Calculations on the gas-phase complex formed between HfF4 and CH3C(O)OH before protolysis releases HF and leaves Hf(CH3C(O)O)F3 (multiplicity: singlet) with r2SCAN-D4//ωB97X-D3(BJ) (remark: not checked against measurements) yield an enthalpy at 298 K relative to the separated reactants of -108.4 kJ/mol.
Calculations on an intermediate of the gas-phase ligand exchange HfF4 + In(CH3)3 → Hf(CH3)F3 + In(CH3)2F (singlet, with both the old and the new bonds) with PW6B95-D3(BJ)//ωB97X-D3(BJ) (remark: not checked against measurements) yield an enthalpy at 298 K relative to the separated reactants of -45.1 kJ/mol.
Calculations on an intermediate in the homogeneous gas-phase conversion of MoO(NH2)2Cl2 and NH3 into MoO(NH2)3Cl and HCl via protolysis (spin multiplicity 1, reacting bonds limited to the existing H-N and the new Mo-N) with r2SCAN-D4//ωB97X-D3(BJ) (remark: not checked against measurements) yield an enthalpy at 298 K relative to the separated reactants of 2.0 kJ/mol.
With PW6B95-D3(BJ)//ωB97X-D3(BJ), we obtain for the reactant complex of the gas-phase protolysis Sc(Me-amd)3 + N2H4 → Sc(Me-amd)2(NH2NH) + HMe-amd (singlet; HMe-amd: N,N'-dimethylacetamidine, Me-amd: N,N'-dimethylacetamidinate) (remark: not checked against measurements) an enthalpy at 298 K relative to the separated reactants of -56.0 kJ/mol.
With r2SCAN-D4//ωB97X-D3(BJ), we obtain for the reactant complex of the gas-phase abstraction Rh(Me-amd)(CO)2 + O → Rh(CH3NC(CH2)NCH3)(CO)2 + OH (triplet; Me-amd: N,N'-dimethylacetamidinate) (remark: not checked against measurements) an enthalpy at 298 K relative to the separated reactants of -130.9 kJ/mol.
Calculations on the reactant complex of the gas-phase protolysis Ta(OH)3I2 + H2O → Ta(OH)4I + HI (singlet) with PW6B95-D3(BJ)//ωB97X-D3(BJ) (remark: not checked against measurements) yield an enthalpy at 298 K relative to the separated reactants of -59.5 kJ/mol.
With PW6B95-D3(BJ)//ωB97X-D3(BJ), we obtain for the gas-phase adduct of RuOF4 with CH3OH preceding protonolysis to RuO(CH3O)F3 and HF (multiplicity: singlet) (remark: not checked against measurements) an enthalpy at 298 K relative to the separated reactants of -57.8 kJ/mol.
Calculations on the WOCl4···GeH2 reactant complex on the gas-phase insertion pathway to WO(GeH2Cl)Cl3 (multiplicity: singlet) with r2SCAN-D4//ωB97X-D3(BJ) (remark: not checked against measurements) yield an enthalpy at 298 K relative to the separated reactants of -103.9 kJ/mol.
Calculations on the product complex of the gas-phase protolysis Cu(iPr-amd) + H2O2 → Cu(OOH) + HiPr-amd (singlet; HiPr-amd: N,N'-diisopropylacetamidine, iPr-amd: N,N'-diisopropylacetamidinate) with PBE0-D3(BJ)//ωB97X-D3(BJ) (remark: not checked against measurements) yield an enthalpy at 298 K relative to the separated reactants of -161.9 kJ/mol.
Calculations on the reactant complex of the gas-phase abstraction Rh(MeCp)(chd) + CH3 → Rh(cyclo[CH2CHCHCHCHCH])(MeCp) + CH4 (doublet; chd: 1,3-cyclohexadiene) with PW6B95-D3(BJ)//ωB97X-D3(BJ) (remark: not checked against measurements) yield an enthalpy at 298 K relative to the separated reactants of -28.1 kJ/mol.
Calculations on the reactant complex of the gas-phase abstraction Ir(acac)(cod) + CH3 → Ir(cyclo[CH2CH2CHCHCH2CHCHCH])(acac) + CH4 (doublet; acac: acetylacetonate, cod: 1,5-cyclooctadiene) with PBE0-D3(BJ)//ωB97X-D3(BJ) (remark: not checked against measurements) yield an enthalpy at 298 K relative to the separated reactants of -72.1 kJ/mol.
With PBE0-D3(BJ)//ωB97X-D3(BJ), we obtain for the product complex of the gas-phase protolysis TaH2(CH3O)3 + H2 → TaH3(CH3O)2 + CH3OH (singlet) (remark: not checked against measurements) an enthalpy at 298 K relative to the separated reactants of 78.2 kJ/mol.